Calculated properties

| formula | space group | case | functional | remark | E_f [eV atom⁻¹] |
|---|---|---|---|---|---|
| RuFeIr6 | P4/mmm | - | PET-OMat-S (machine-learned potential) | - | -0.05 |
| Pt2Cu3 | I4/mmm | - | BEEF-vdW | - | -0.12 |
| PbMnSb2O8 | Cmmm | - | DFT-PBEsol | - | -1.34 |
| K2TeO2F4 | I4/m | - | DFT-PBEsol | - | -2.12 |
| Ta8Si | I4/mmm | - | r2SCAN+SOC | - | -0.10 |
| Sr4N2FBr | R-3m | - | AM05 | doubtful: it includes the strain energy of another functional's geometry | -1.86 |
| Hg2SSe | R3m | R3m site ordering, fraction of unlike pairs = 38% | SOGGA | doubtful: it includes the strain energy of another functional's geometry | -0.16 |
| Al5Pt3 | C2/m | - | optPBE-vdW | - | -0.66 |
| Ga3Au4MgCa2 | P-4m2 | - | r2SCAN+SOC | - | -0.65 |
| CsGeO6I | P312 | - | DFT-HSE06 | - | -1.10 |
| Cd4NiEu | Cmcm | - | PBE+U | - | -0.17 |
| Sn4CdZnO6 | Pm | - | MACE-MPA-0 (machine-learned potential) | - | -1.30 |
| InAlW2S8 | C2/m | C2/m site ordering, fraction of unlike pairs = 100% | DFT-r2SCAN | - | -0.67 |
| TiZrSr2O6 | P2_1/c | - | r2SCAN+rVV10 | doubtful: it includes the strain energy of another functional's geometry | -3.61 |
| Al2AuAgO4 | P-6m2 | - | SCAN | - | -2.22 |
| V7CaO12 | Im-3 | - | DFT-PBEsol | - | -2.34 |
| Al2PdCo2IrMn2 | Imma | - | SevenNet-l3i5 (machine-learned potential) | - | -0.42 |
| TaRh5 | Cmmm | - | r2SCAN+SOC | doubtful: it includes the strain energy of another functional's geometry | -0.42 |
| Cd4S3Te | C2/c | - | DFT-PBEsol | - | -0.44 |
| GeSi8C3 | P3m1 | - | DFT (LDA) | doubtful: it includes the strain energy of another functional's geometry | 0.35 |
| Mg3Rh2 | P-3m1 | - | optPBE-vdW | doubtful: it includes the strain energy of another functional's geometry | -0.34 |
| Zn4Ca2SrBaSi4 | C2/m | - | PET-MAD-S 1.6 (machine-learned potential) | - | -0.52 |
| Co4ReTi | F-43m | - | DFT-r2SCAN | - | -0.10 |
| B2ClBr5 | Pm | - | r2SCAN+D3(BJ) | - | -0.84 |
| Pt2Ta2S6TeSe | Cm | - | DFT-HSE06 | - | -0.65 |
| TiTa2MoO6 | R3 | - | DFT-PBEsol | - | -2.31 |
| Na4SrCO | P-6m2 | - | DFT-r2SCAN | - | 0.05 |
| Pb3GeTeSSe2 | C2/m | - | DFT-PBEsol | - | -0.39 |
| Ti2Sr2O5 | P4/mmm | - | DFT-r2SCAN | - | -3.18 |
| Zr2Hf2S5Te3 | Pm | - | r2SCAN+D3(BJ) | - | -1.54 |
| K4PdP2 | R-3m | - | PET-OMat-S (machine-learned potential) | - | -0.32 |
| AgCuBi2O4 | P-6m2 | - | DFT-PBEsol | - | -0.82 |